Simulation summary

With r2SCAN on HSE06 geometries, we obtain for the complex formed by a substitutional Au atom and interstitial Fe in c-Si (charge -1, spin 2, about Cs symmetry, nucleus: Si with 3 Si at 2.33 to 2.34 Å, 1 Au at 2.41 Å and 1 Fe at 2.88 Å, 2.88 Å from the atom with the most spin) (remark: the ground state is unsure; the isotropic part lacks core polarization) a ²⁹Si isotropic hyperfine coupling constant of -14.0 MHz and an anisotropic part b of the silicon-29 hyperfine interaction (where A∥ = a + 2b) of -1.26 MHz.
With PBEsol on HSE06 geometries, we obtain for the complex formed by C on the Si site and a S substitutional on C in 4H-SiC (P6$_3$mc) (4H polytype, charge +1, spin 1/2, on the hexagonal site of C and the quasi-cubic site of Si, about Cs symmetry, nucleus: Si with 4 C at 1.87 to 1.95 Å, 3.06 Å from the atom with the most spin, mean of 2 alike) (remark: the isotropic part lacks core polarization) a ²⁹Si isotropic hyperfine coupling constant of -21.3 MHz and an anisotropic part b of the silicon-29 hyperfine interaction (where A∥ = a + 2b) of -1.70 MHz.